Simulation summary

Within r2SCAN-D4//ωB97X-D3(BJ), the exchange reaction PtF6(g) + In(CH3)3(g) → Pt(CH3)F5(g) + In(CH3)2F(g) (remark: not checked against measurements; one step's saddle wasn't found in DFT; strong spin-orbit coupling is left out) is found to have an enthalpy of the transition state at 298 K relative to the separated reactants for step 2 of 2 on the triplet pathway of -269.6 kJ mol⁻¹. the reaction of HF with Al(OH)2(H2O)–PH2 (model compound for AlP) that cleaves the Al–P linkage in aqueous solution (explicit solvation by 3 further H2O, 1 mol dm⁻³ etchant, direct mechanism involving no adduct, as an alternative to the lowest route found) was studied in ωB97M-V/C-PCM//B3LYP-D4 (remark: this method missed its lab check; the metal has fewer neighbors than in many solids, so may react far more easily than its film; the metal may hold too few waters; ωB97M-V's barriers on metals are below measured ones), where its free energy of activation ΔG_act (25 °C, max. rise from reactants or any prior minimum) equals 41.4 kJ mol⁻¹.